Relaxed structures from a DFT study of S on O's site near the interface of amorphous HfO2 on monolayer MoS2

They can include metastable forms and reference structures, such as a clean host or a free molecule. Learned potentials proposed many of the starting structures, and made any amorphous part.

A periodic cell (H8Hf46Mo16O95S33), relaxed in r2SCAN+rVV10:
198
Lattice="12.6898 0 0 0 10.9897 0 0 0 19.6023" pbc="T T T"
S 5.949 4.179 1.546
S 1.214 6.914 1.546
S 7.544 6.944 1.532
S 10.719 6.914 1.543
S 2.786 9.693 1.538
S 12.303 9.694 1.522
S 1.191 1.436 1.571
S 4.356 1.442 1.558
S 7.538 1.445 1.557
S 10.719 1.448 1.602
S 2.77 4.176 1.579
S 9.143 4.173 1.571
S 12.308 4.172 1.567
S 4.35 6.938 1.556
S 5.942 9.7 1.567
S 9.104 9.737 1.596
Mo 2.776 0.523 3.122
Mo 5.946 0.533 3.12
Mo 9.109 0.544 3.142
Mo 12.305 0.506 3.127
Mo 1.195 3.261 3.144
Mo 4.37 3.269 3.119
Mo 7.536 3.276 3.11
Mo 10.725 3.283 3.147
Mo 2.787 6.014 3.123
Mo 5.956 6.023 3.09
Mo 9.122 6.023 3.099
Mo 12.312 6.015 3.106
Mo 1.2 8.756 3.08
Mo 4.363 8.77 3.109
Mo 7.522 8.766 3.103
Mo 10.724 8.761 3.073
S 7.535 6.941 4.65
S 10.706 6.937 4.638
S 9.127 9.645 4.621
S 12.311 9.64 4.632
S 1.186 1.415 4.683
S 4.362 1.439 4.681
S 10.706 1.433 4.691
S 7.515 1.458 4.691
S 2.801 4.186 4.691
S 5.957 4.205 4.657
S 9.116 4.207 4.677
S 12.31 4.211 4.691
S 1.207 6.939 4.666
S 4.384 6.938 4.661
S 2.771 9.668 4.663
S 5.947 9.682 4.678
H 8.9 10.178 6.656
H 11.233 7.443 6.986
O 2.468 2.039 7.214
H 9.058 3.412 7.164
O 12.073 2.571 7.313
O 11.891 10.659 7.286
O 9.152 10.828 7.322
H 6.304 5.372 7.399
O 12.102 7.52 7.401
Hf 10.719 1.21 7.536
O 6.729 6.244 7.489
O 1.556 4.762 7.617
O 3.597 6.62 7.618
O 5.311 3.858 7.771
O 4.263 9.796 7.787
O 8.983 2.789 7.908
O 1.859 9.781 8.005
Hf 3.573 4.716 8.227
Hf 3.08 0.522 8.31
O 5.143 1.074 8.253
Hf 1.023 2.853 8.345
O 11.003 4.955 8.347
O 7.522 9.005 8.279
Hf 12.602 9.289 8.45
Hf 6.587 2.575 8.641
Hf 0.065 5.816 8.588
Hf 3.206 8.232 8.616
Hf 5.96 10.191 8.795
O 1.259 7.513 9.094
O 7.48 0.668 9.211
Hf 7.22 7.075 9.167
O 1.046 1.104 9.314
Hf 9.074 10.065 9.338
O 10.472 0.703 9.428
O 7.498 4.316 9.537
O 9.095 6.382 9.45
O 5.297 8.092 9.506
O 10.677 8.843 9.465
O 2.972 3.177 9.555
Hf 9.615 4.365 9.634
O 0.572 4.243 9.908
O 3.688 5.525 10.112
O 3.207 0.181 10.317
O 0.395 9.695 10.426
O 5.958 2.508 10.515
O 12.143 6.523 10.466
O 11.13 3.143 10.608
O 8.271 8.548 10.589
O 3.075 8.31 10.745
O 5.886 10.469 10.788
O 8.577 2.614 11.022
O 6.472 6.182 10.961
Hf 10.102 7.34 11.024
Hf 1.162 0.519 11.205
Hf 4.618 6.945 11.196
Hf 0.801 7.906 11.19
Hf 10.312 1.502 11.318
O 8.869 10.875 11.275
Hf 7.151 1.062 11.404
Hf 2.952 3.97 11.41
O 10.263 5.301 11.411
Hf 6.86 4.154 11.537
Hf 12.201 4.641 11.652
Hf 4.067 10.169 11.814
O 1.538 5.405 11.931
O 1.801 2.294 12.096
O 12.045 0.738 12.232
O 4.889 4.2 12.245
O 11.556 8.121 12.29
O 5.379 8.54 12.444
Hf 7.626 9.05 12.47
O 2.128 10.282 12.483
O 8.706 7.251 12.596
O 4.53 0.614 13.023
O 8.206 4.621 13.023
O 3.749 6.531 13.001
O 1.549 7.914 12.994
O 6.87 2.428 13.054
O 7.095 10.869 13.133
O 9.808 1.692 13.311
O 12.328 3.51 13.393
O 12.385 6.04 13.609
O 2.82 4.022 13.676
Hf 1.828 6.06 13.928
O 6.075 5.863 14.099
S 9.518 9.532 14.053
Hf 11.198 0.449 14.203
Hf 1.375 2.598 14.152
Hf 8.577 3.043 14.296
Hf 8.14 6.344 14.336
Hf 4.969 7.588 14.323
Hf 1.697 9.517 14.346
Hf 5.926 0.93 14.381
Hf 4.7 4.422 14.393
Hf 11.508 7.852 14.368
O 6.984 8.234 14.37
O 12.375 9.769 14.454
O 1.827 0.578 14.702
O 10.122 6.246 14.797
O 3.634 9.089 14.8
O 4.832 2.512 15.153
Hf 11.611 4.787 15.157
O 1.009 4.538 15.32
O 1.252 7.605 15.263
O 12.511 1.733 15.415
O 3.566 5.94 15.372
O 10.249 3.296 15.492
O 7.959 4.616 15.518
O 7.554 1.803 15.553
O 5.703 10.405 15.682
O 10.217 0.686 15.91
O 2.333 2.579 16.132
O 12.071 6.548 16.282
O 5.277 7.775 16.334
O 10.758 8.701 16.358
Hf 7.059 8.948 16.401
O 5.415 4.588 16.548
O 7.968 7.111 16.514
O 1.752 9.675 16.64
Hf 1.335 0.714 16.744
Hf 3.976 9.548 16.817
Hf 11.296 2.167 17.099
Hf 4.317 2.415 17.12
O 11.925 4.144 17.185
O 3.401 0.535 17.342
Hf 1.335 3.968 17.279
Hf 7.344 5.179 17.303
Hf 1.13 7.682 17.272
O 8.15 10.422 17.3
Hf 3.995 5.97 17.39
Hf 10.271 10.349 17.444
O 12.138 0.106 17.517
Hf 7.805 1.587 17.516
Hf 10.704 7.141 17.63
O 1.869 5.877 17.733
O 3.196 7.919 17.787
O 5.883 1.562 17.972
O 0.611 2.228 18.032
O 3.4 3.975 18.029
O 7.867 3.481 18.087
O 5.729 9.386 18.095
O 9.303 5.698 18.245
O 9.789 1.387 18.261
O 5.794 6.155 18.517
H 5.96 10.223 18.525
O 12.316 7.725 18.572
O 9.741 8.693 18.701
H 9.546 4.917 18.761
H 5.928 7.012 18.943
H 8.868 8.619 19.096

A periodic cell (H8Hf46Mo16O95S33, charge +1, net moment 1 μB), relaxed in r2SCAN+rVV10:
198
Lattice="12.6898 0 0 0 10.9897 0 0 0 19.6023" pbc="T T T"
S 5.931 4.142 1.543
S 1.194 6.884 1.539
S 7.524 6.91 1.536
S 10.697 6.884 1.54
S 2.768 9.659 1.537
S 12.284 9.66 1.525
S 1.174 1.4 1.567
S 4.34 1.404 1.557
S 7.519 1.409 1.554
S 10.7 1.414 1.595
S 2.753 4.139 1.573
S 9.123 4.142 1.567
S 12.292 4.138 1.559
S 4.332 6.905 1.552
S 5.925 9.662 1.572
S 9.081 9.689 1.617
Mo 2.758 0.488 3.119
Mo 5.929 0.496 3.121
Mo 9.092 0.513 3.14
Mo 12.288 0.472 3.124
Mo 1.177 3.227 3.137
Mo 4.352 3.233 3.115
Mo 7.518 3.241 3.106
Mo 10.708 3.251 3.138
Mo 2.768 5.979 3.115
Mo 5.938 5.985 3.088
Mo 9.104 5.989 3.099
Mo 12.294 5.982 3.099
Mo 1.181 8.723 3.08
Mo 4.344 8.736 3.108
Mo 7.496 8.725 3.114
Mo 10.711 8.723 3.083
S 10.692 6.898 4.642
S 9.106 9.613 4.625
S 12.296 9.61 4.636
S 1.169 1.383 4.679
S 4.345 1.404 4.678
S 7.498 1.425 4.689
S 10.691 1.404 4.684
S 2.783 4.153 4.685
S 5.939 4.168 4.653
S 9.099 4.171 4.672
S 12.292 4.178 4.683
S 1.189 6.902 4.66
S 4.364 6.901 4.653
S 7.515 6.898 4.654
S 2.752 9.634 4.662
S 5.923 9.647 4.683
H 8.882 10.2 6.643
H 11.258 7.437 7.011
O 2.474 2.028 7.205
H 9.077 3.415 7.153
O 12.104 2.578 7.321
O 11.933 10.663 7.302
O 9.179 10.831 7.31
H 6.311 5.369 7.382
O 12.126 7.518 7.428
Hf 10.747 1.216 7.508
O 6.711 6.251 7.487
O 1.562 4.757 7.619
O 3.633 6.616 7.564
O 5.325 3.85 7.746
O 4.299 9.773 7.773
O 9.018 2.804 7.908
O 1.89 9.749 8.015
Hf 3.592 4.719 8.181
Hf 3.095 0.494 8.279
O 5.144 1.067 8.256
Hf 1.055 2.847 8.347
O 7.516 9.026 8.27
O 11.039 4.966 8.37
Hf 12.624 9.288 8.462
Hf 6.591 2.573 8.639
Hf 0.096 5.818 8.604
Hf 3.266 8.2 8.606
Hf 5.971 10.202 8.816
Hf 7.221 7.094 9.144
O 1.326 7.478 9.081
O 7.476 0.681 9.195
O 1.104 1.087 9.312
Hf 9.091 10.092 9.319
O 10.499 0.725 9.4
O 9.091 6.392 9.432
O 3.005 3.189 9.529
O 7.497 4.316 9.521
O 5.293 8.088 9.541
O 10.689 8.864 9.477
Hf 9.62 4.376 9.623
O 0.64 4.259 9.959
O 3.671 5.563 10.058
O 3.278 0.134 10.287
O 5.964 2.507 10.52
O 12.165 6.582 10.499
O 0.44 9.659 10.452
O 11.149 3.184 10.597
O 8.283 8.575 10.574
O 3.093 8.268 10.778
O 5.995 10.404 10.846
O 6.504 6.195 10.943
O 8.591 2.642 11.014
Hf 10.069 7.362 11.015
Hf 1.215 0.511 11.199
Hf 4.637 6.868 11.231
Hf 0.944 7.872 11.15
O 8.889 10.938 11.222
Hf 10.332 1.53 11.284
Hf 7.178 1.08 11.421
Hf 2.911 4.002 11.358
O 10.264 5.331 11.404
Hf 6.865 4.165 11.513
Hf 12.2 4.684 11.66
Hf 4.102 10.133 11.794
O 1.559 5.495 11.927
O 1.854 2.295 12.086
O 12.095 0.769 12.171
O 4.873 4.324 12.186
O 11.428 8.125 12.389
Hf 7.535 9.043 12.426
O 5.409 8.512 12.47
O 2.186 10.288 12.489
O 8.621 7.261 12.581
O 4.605 0.566 12.996
O 6.862 2.44 13.047
O 8.194 4.632 13.012
O 3.74 6.603 13.049
O 1.492 7.949 13.023
O 7.202 10.88 13.187
O 9.858 1.738 13.278
O 12.359 3.508 13.375
O 12.398 6.031 13.61
S 9.772 9.546 13.613
O 2.828 4.069 13.653
Hf 1.834 6.091 13.944
Hf 1.419 2.637 14.142
O 6.074 5.903 14.113
Hf 11.327 0.562 14.151
Hf 8.573 3.046 14.267
Hf 8.147 6.35 14.341
Hf 1.697 9.55 14.35
Hf 5.945 0.903 14.402
Hf 4.704 4.447 14.389
Hf 4.99 7.621 14.365
Hf 11.587 7.829 14.446
O 7.059 8.305 14.436
O 12.384 9.812 14.488
O 1.821 0.609 14.683
O 10.131 6.239 14.75
O 3.602 9.06 14.839
O 4.826 2.512 15.111
Hf 11.607 4.777 15.158
O 1.012 4.561 15.324
O 1.15 7.641 15.276
O 12.535 1.792 15.409
O 3.555 5.95 15.39
O 7.549 1.819 15.541
O 10.251 3.276 15.483
O 7.958 4.604 15.504
O 5.674 10.368 15.684
O 10.204 0.604 15.77
O 2.34 2.604 16.124
O 12.021 6.53 16.306
O 10.606 8.666 16.259
O 5.257 7.755 16.387
O 5.396 4.574 16.529
O 7.965 7.076 16.52
Hf 7.019 8.905 16.503
Hf 1.337 0.733 16.742
O 1.74 9.693 16.651
Hf 3.947 9.568 16.845
Hf 11.289 2.166 17.068
Hf 4.314 2.453 17.093
O 11.919 4.127 17.178
O 8.121 10.457 17.18
O 3.388 0.559 17.329
Hf 1.329 3.976 17.284
Hf 7.342 5.159 17.296
Hf 1.104 7.697 17.298
O 12.11 0.116 17.449
Hf 3.978 5.987 17.409
Hf 10.241 10.354 17.352
Hf 7.772 1.591 17.499
Hf 10.631 7.155 17.622
O 1.84 5.889 17.741
O 3.166 7.929 17.808
O 5.854 1.561 17.952
O 0.604 2.224 18.024
O 3.386 3.993 18.028
O 7.866 3.47 18.092
O 5.677 9.441 18.133
O 9.771 1.355 18.177
O 9.306 5.663 18.237
O 5.789 6.086 18.52
O 12.252 7.795 18.535
H 5.888 10.301 18.529
O 9.607 8.71 18.558
H 9.555 4.884 18.753
H 5.946 6.832 19.113
H 9.193 8.787 19.427

A periodic cell (H8Hf46Mo16O95S33, charge +2), relaxed in r2SCAN+rVV10:
198
Lattice="12.6898 0 0 0 10.9897 0 0 0 19.6023" pbc="T T T"
S 7.782 1.449 1.507
S 1.478 1.45 1.538
S 10.993 1.457 1.526
S 6.205 4.189 1.54
S 9.406 4.173 1.524
S 12.589 4.181 1.526
S 1.483 6.933 1.525
S 7.788 6.936 1.504
S 10.992 6.917 1.479
S 3.067 9.707 1.536
S 9.401 9.711 1.495
S 12.601 9.694 1.481
S 4.619 1.459 1.556
S 3.054 4.193 1.576
S 4.613 6.968 1.576
S 6.207 9.711 1.555
Mo 9.392 6.026 3.047
Mo 11.003 8.764 3.017
Mo 3.043 0.535 3.112
Mo 6.216 0.542 3.102
Mo 9.384 0.539 3.055
Mo 12.572 0.516 3.07
Mo 1.463 3.273 3.115
Mo 4.639 3.28 3.122
Mo 7.807 3.28 3.071
Mo 10.992 3.284 3.09
Mo 3.05 6.029 3.119
Mo 6.223 6.031 3.088
Mo 12.575 6.021 3.067
Mo 1.474 8.77 3.068
Mo 4.637 8.79 3.114
Mo 7.807 8.771 3.056
S 1.43 1.426 4.645
S 10.959 1.43 4.627
S 7.812 1.457 4.637
S 6.245 4.205 4.648
S 9.394 4.209 4.628
S 12.562 4.212 4.649
S 1.453 6.949 4.648
S 10.97 6.947 4.587
S 7.824 6.951 4.619
S 9.416 9.662 4.559
S 12.569 9.66 4.595
S 4.633 1.446 4.677
S 3.056 4.198 4.69
S 4.654 6.95 4.661
S 3.034 9.685 4.661
S 6.246 9.691 4.659
H 8.991 10.154 6.643
H 11.31 7.412 7.009
H 9.082 3.397 7.144
O 2.432 1.971 7.262
H 6.29 5.398 7.322
O 11.938 10.635 7.325
O 9.168 10.814 7.325
O 12.089 2.58 7.368
Hf 10.757 1.193 7.53
O 6.7 6.265 7.48
O 3.641 6.583 7.491
O 12.158 7.493 7.467
O 1.525 4.728 7.641
O 5.289 3.842 7.723
O 4.298 9.729 7.823
O 9.024 2.82 7.925
O 1.896 9.684 8.061
Hf 3.567 4.712 8.157
Hf 3.051 0.436 8.335
O 5.077 1.062 8.294
Hf 1.04 2.811 8.392
O 11.059 4.971 8.444
O 7.52 9.004 8.382
Hf 12.626 9.267 8.49
Hf 0.117 5.807 8.638
Hf 3.316 8.113 8.616
Hf 6.52 2.572 8.653
Hf 5.958 10.222 8.824
O 1.38 7.402 9.101
O 7.43 0.704 9.157
Hf 7.176 7.071 9.157
Hf 9.075 10.112 9.344
O 10.514 0.737 9.424
O 1.068 1.054 9.37
O 9.072 6.405 9.38
O 2.981 3.2 9.535
O 7.442 4.331 9.538
O 10.643 8.856 9.454
Hf 9.576 4.342 9.603
O 5.281 7.964 9.576
O 3.613 5.614 10.031
O 0.676 4.291 10.053
O 3.226 0.097 10.356
O 5.917 2.515 10.543
O 0.442 9.595 10.483
O 11.108 3.208 10.63
O 12.126 6.721 10.599
O 8.295 8.533 10.738
O 3.148 8.233 10.82
O 5.907 10.422 10.82
Hf 10.048 7.337 10.912
O 8.835 0.073 11.138
O 8.549 2.674 11.079
O 6.597 6.214 11.068
Hf 1.134 7.854 11.154
Hf 1.218 0.46 11.253
Hf 2.76 4.045 11.317
Hf 4.67 6.755 11.325
Hf 7.107 1.054 11.431
Hf 10.322 1.546 11.36
O 10.155 5.349 11.359
Hf 6.848 4.144 11.532
Hf 12.092 4.77 11.684
Hf 4.085 10.068 11.84
O 1.457 5.589 11.974
O 1.836 2.284 12.1
O 4.793 4.48 12.129
O 12.125 0.778 12.213
O 11.044 8.645 12.356
O 5.428 8.474 12.504
O 2.143 10.136 12.538
Hf 7.552 8.917 12.605
O 8.948 7.299 12.961
O 4.591 0.483 13.052
O 6.796 2.382 13.066
O 8.162 4.599 13.071
O 3.57 6.782 13.088
O 1.041 7.897 13.115
S 9.987 9.76 13.069
O 7.227 10.789 13.202
O 12.309 3.585 13.347
O 9.944 1.735 13.366
O 11.921 6.076 13.536
O 2.766 4.086 13.631
Hf 1.773 6.111 13.995
Hf 1.3 2.693 14.11
O 5.92 5.908 14.078
Hf 11.524 0.508 14.257
Hf 8.519 2.942 14.29
Hf 10.982 7.806 14.32
Hf 4.637 4.38 14.419
Hf 7.949 6.194 14.441
Hf 4.889 7.67 14.437
Hf 1.523 9.421 14.402
Hf 5.924 0.804 14.47
O 7.022 8.214 14.526
O 1.211 0.531 14.581
O 12.159 9.509 14.705
O 3.517 9.163 14.843
O 4.748 2.419 15.094
Hf 11.499 4.737 15.157
O 9.874 6.074 15.211
O 0.906 4.643 15.291
O 12.384 2.077 15.444
O 3.5 5.88 15.382
O 1.471 7.537 15.412
O 7.664 4.428 15.511
O 7.511 1.715 15.559
O 10.091 3.289 15.565
O 10.205 0.462 15.708
O 5.673 10.254 15.729
O 9.738 8.627 15.904
O 2.216 2.594 16.049
O 11.895 6.776 16.151
O 5.13 7.72 16.439
O 5.212 4.452 16.547
O 7.755 6.834 16.539
O 1.589 9.73 16.626
Hf 1.216 0.791 16.744
Hf 7.044 8.825 16.662
Hf 3.853 9.555 16.878
Hf 11.152 2.182 17.112
Hf 4.194 2.498 17.073
O 8.049 10.487 17.145
O 11.775 4.239 17.189
Hf 10.076 7.068 17.179
Hf 0.773 7.807 17.229
O 3.269 0.561 17.273
Hf 1.179 4.039 17.273
Hf 10.208 10.198 17.299
O 12.041 0.191 17.355
Hf 7.144 4.982 17.359
Hf 3.759 6.067 17.411
Hf 7.67 1.494 17.537
O 1.528 5.988 17.776
O 2.98 7.967 17.825
O 5.723 1.597 17.912
O 11.525 8.463 17.917
O 0.483 2.29 18.029
O 3.166 4.059 17.98
O 7.854 3.366 18.143
O 9.705 1.201 18.152
O 5.598 9.364 18.179
O 9.087 5.62 18.279
O 8.856 8.472 18.257
O 5.575 5.958 18.513
H 5.811 10.147 18.706
H 9.454 4.874 18.77
H 5.739 6.63 19.189
H 8.713 8.328 19.2

A periodic cell (H8Hf46Mo16O95S33, charge +3, net moment 1 μB), relaxed in r2SCAN+rVV10:
198
Lattice="12.6898 0 0 0 10.9897 0 0 0 19.6023" pbc="T T T"
S 11.004 7.011 1.45
S 9.419 9.817 1.441
S 1.484 1.548 1.522
S 4.619 1.556 1.529
S 7.784 1.55 1.473
S 11.01 1.56 1.506
S 6.205 4.284 1.513
S 9.415 4.268 1.493
S 12.595 4.275 1.511
S 1.488 7.029 1.505
S 7.795 7.027 1.465
S 4.612 7.062 1.547
S 3.071 9.805 1.511
S 6.207 9.809 1.515
S 12.614 9.793 1.456
S 3.054 4.289 1.557
Mo 9.392 0.638 3.017
Mo 7.812 3.378 3.041
Mo 9.397 6.121 3.014
Mo 12.581 6.118 3.047
Mo 1.482 8.866 3.046
Mo 7.815 8.871 3.006
Mo 11.01 8.863 2.981
Mo 3.05 0.631 3.091
Mo 6.222 0.637 3.067
Mo 12.578 0.613 3.051
Mo 1.468 3.369 3.099
Mo 4.644 3.375 3.097
Mo 10.995 3.38 3.072
Mo 3.055 6.125 3.098
Mo 6.226 6.128 3.056
Mo 4.644 8.886 3.083
S 9.419 9.762 4.516
S 1.436 1.52 4.624
S 10.956 1.518 4.611
S 7.819 1.55 4.601
S 6.25 4.304 4.62
S 9.393 4.308 4.602
S 12.564 4.308 4.634
S 1.46 7.045 4.627
S 4.661 7.048 4.636
S 10.968 7.049 4.551
S 7.827 7.055 4.58
S 3.047 9.781 4.638
S 6.26 9.785 4.618
S 12.572 9.752 4.568
S 4.645 1.539 4.65
S 3.066 4.292 4.67
H 8.896 10.114 6.672
H 11.344 7.353 6.885
O 2.486 1.892 7.225
H 8.98 3.316 7.179
H 6.31 5.287 7.321
O 11.893 10.586 7.33
O 12.084 2.482 7.386
O 12.157 7.409 7.408
O 9.121 10.754 7.357
Hf 10.716 1.131 7.543
O 6.671 6.169 7.51
O 3.626 6.542 7.527
O 1.562 4.647 7.629
O 5.326 3.747 7.753
O 4.299 9.648 7.856
O 8.937 2.733 7.957
O 1.894 9.634 8.008
Hf 3.596 4.657 8.143
Hf 3.085 0.365 8.313
O 5.143 0.952 8.322
Hf 1.078 2.732 8.337
O 11.05 4.817 8.432
O 7.492 8.926 8.372
Hf 12.643 9.198 8.435
Hf 0.086 5.722 8.561
Hf 6.542 2.475 8.676
Hf 3.256 8.063 8.657
Hf 5.943 10.087 8.905
O 1.306 7.37 9.103
Hf 7.17 6.979 9.175
O 7.463 0.581 9.313
O 1.135 1.004 9.35
O 9.066 6.282 9.356
O 10.645 8.771 9.409
Hf 9.053 10.014 9.373
O 10.429 0.66 9.455
O 3.023 3.128 9.514
O 7.442 4.235 9.607
Hf 9.572 4.268 9.633
O 5.261 7.94 9.603
O 0.712 4.143 10.041
O 3.581 5.549 10.023
O 3.273 0.019 10.337
O 12.107 6.454 10.415
O 0.456 9.593 10.413
O 5.931 2.412 10.578
O 11.104 3.09 10.665
O 8.276 8.398 10.674
Hf 10.081 7.299 10.858
O 3.054 8.173 10.857
O 6.025 10.242 10.948
O 8.567 2.518 11.12
O 6.54 6.159 11.079
Hf 1.183 0.416 11.237
Hf 0.864 7.768 11.154
Hf 2.689 3.979 11.268
Hf 4.592 6.72 11.307
Hf 10.302 1.413 11.378
O 10.178 5.288 11.399
O 8.889 10.761 11.365
Hf 7.14 0.995 11.466
Hf 6.783 4.088 11.56
Hf 12.105 4.627 11.637
Hf 4.025 10.01 11.858
O 1.397 5.543 11.956
O 1.748 2.259 12.111
O 4.769 4.379 12.148
O 11.504 8.193 12.065
O 12.059 0.646 12.233
O 5.356 8.421 12.493
Hf 7.438 8.995 12.454
O 2.144 10.247 12.59
O 9.112 7.528 12.941
O 4.64 0.475 13.005
O 8.167 4.616 13.034
O 6.823 2.384 13.101
O 3.617 6.603 13.114
O 1.319 7.918 13.071
O 7.208 10.804 13.253
O 9.916 1.62 13.43
O 12.256 3.543 13.406
O 2.694 4.082 13.628
O 12.128 6.084 13.657
Hf 11.055 7.79 13.915
Hf 1.727 6.1 13.982
Hf 1.277 2.698 14.143
O 5.941 5.861 14.113
Hf 11.517 0.574 14.285
Hf 8.541 2.983 14.317
Hf 7.97 6.243 14.341
Hf 4.564 4.426 14.379
Hf 4.875 7.623 14.418
O 6.958 8.159 14.36
Hf 1.483 9.44 14.405
O 12.038 9.561 14.402
Hf 5.887 0.891 14.454
O 1.165 0.541 14.61
S 8.947 9.932 14.713
O 3.48 9.121 14.824
O 4.709 2.47 15.073
O 9.932 6.2 15.064
O 0.897 4.614 15.344
Hf 11.507 4.783 15.268
O 3.452 5.919 15.421
O 1.258 7.548 15.397
O 12.37 2.021 15.542
O 7.78 4.524 15.5
O 7.534 1.76 15.592
O 10.121 3.296 15.602
O 9.807 8.861 15.701
O 5.669 10.306 15.695
O 10.283 0.415 15.883
O 2.215 2.591 16.078
O 11.866 6.589 16.424
O 7.823 6.979 16.431
O 5.158 7.776 16.418
O 5.245 4.489 16.527
Hf 6.988 8.974 16.624
O 1.513 9.738 16.602
Hf 1.214 0.801 16.793
Hf 3.823 9.563 16.847
Hf 10.019 7.154 17.043
Hf 4.198 2.53 17.066
Hf 11.204 2.233 17.237
O 3.266 0.559 17.253
Hf 1.217 4.051 17.321
O 11.814 4.192 17.273
Hf 7.148 5.083 17.307
Hf 0.734 7.783 17.256
Hf 3.767 6.088 17.43
O 8.025 10.569 17.373
O 12.037 0.257 17.571
Hf 7.659 1.597 17.59
Hf 10.209 10.316 17.613
O 1.575 5.994 17.822
O 2.954 7.99 17.774
O 11.463 8.587 17.801
O 5.712 1.622 17.91
O 3.214 4.077 17.991
O 0.56 2.305 18.099
O 9.18 5.681 18.144
O 5.556 9.443 18.148
O 7.783 3.491 18.164
O 8.891 8.51 18.221
O 9.696 1.328 18.261
O 5.613 6.052 18.485
H 5.756 10.248 18.648
H 9.557 4.978 18.689
H 8.709 8.261 19.138
H 5.755 6.689 19.198
